Computed values

r²SCAN gives GaO4Ta [Cmmm] a bulk elastic modulus of 219 GPa.

r2SCAN+rVV10, from the Fermi surface gives Ba2NbO6Ti [Fm-3m] a mean free-carrier plasma frequency ω_pl of 3.48 eV.

GGA-PBEsol gives HfMgN3Nb [Imm2] a ΔE_f of -1.44 eV atom⁻¹.

strained cells' levels (r2SCAN, without spin-orbit coupling) predicts that CsGaP2 [Cmme] has a deformation potential E_def of the valence band of 1.8 eV.